Simulation summary

| compound | symmetry | functional | remark | result |
|---|---|---|---|---|
| magnesium beryllium palladium telluride MgBe5Pd2Te8 | #115 | r²SCAN+rVV10 | - | V/N 24.6 Å³ per atom |
| Sr2Si5N8(101) slab | #31 | r²SCAN | may be polar | surface formation energy 2.00 J m-2 |